Computed values

## BaBi2S4 [Cmcm]
r²SCAN+rVV10 results
average Bader volume per Ba atom: 26.5 Å³
average Bader volume per Bi atom: 21.9 Å³
average Bader volume per S atom: 30.0 Å³

## AcCdPO [P4/nmm]
DFT (r2SCAN) results
average Bader volume per Ac atom: 23.4 Å³
average Bader volume per Cd atom: 19.1 Å³
average Bader volume per P atom: 28.3 Å³
average Bader volume per O atom: 14.5 Å³

## Rb4U3SnS12 [Im-3m]
r²SCAN+rVV10 results
average Bader volume per Rb atom: 27.5 Å³
average Bader volume per U atom: 17.4 Å³
average Bader volume per Sn atom: 18.4 Å³
average Bader volume per S atom: 30.6 Å³

## AcThPt2 [R-3m]
DFT (r2SCAN) results
average Bader volume per Ac atom: 25.3 Å³
average Bader volume per Th atom: 22.2 Å³
average Bader volume per Pt atom: 32.0 Å³

## BaCu3 [P63/mmc]
DFT (r2SCAN) results
average Bader volume per Ba atom: 29.7 Å³
average Bader volume per Cu atom: 18.5 Å³

## Ba7Ti(BO3)6 [R-3]
DFT (r2SCAN) results
average Bader volume per Ba atom: 24.1 Å³
average Bader volume per Ti atom: 6.9 Å³
average Bader volume per B atom: 1.7 Å³
average Bader volume per O atom: 15.9 Å³

## Ag12ZnAl6 [R-3]
DFT (r2SCAN) results
average Bader volume per Ag atom: 18.7 Å³
average Bader volume per Zn atom: 13.9 Å³
average Bader volume per Al atom: 12.3 Å³

## CeZnTl [P63/mmc]
DFT (r2SCAN) results
average Bader volume per Ce atom: 23.6 Å³
average Bader volume per Zn atom: 20.5 Å³
average Bader volume per Tl atom: 31.4 Å³

## Ba3Mg7Pt4 [C2/m]
DFT (r2SCAN) results
average Bader volume per Ba atom: 27.2 Å³
average Bader volume per Mg atom: 10.5 Å³
average Bader volume per Pt atom: 46.5 Å³

## HoPd2Si [Pnma]
DFT (r2SCAN) results
average Bader volume per Ho atom: 15.4 Å³
average Bader volume per Pd atom: 19.6 Å³
average Bader volume per Si atom: 14.4 Å³

## CaPb(CO3)2 [R-3]
DFT (r2SCAN) results
average Bader volume per Ca atom: 11.9 Å³
average Bader volume per Pb atom: 22.1 Å³
average Bader volume per C atom: 3.4 Å³
average Bader volume per O atom: 15.6 Å³

## CaYSe2F [P4/nmm]
DFT (r2SCAN) results
average Bader volume per Ca atom: 13.1 Å³
average Bader volume per Y atom: 15.5 Å³
average Bader volume per Se atom: 36.0 Å³
average Bader volume per F atom: 13.3 Å³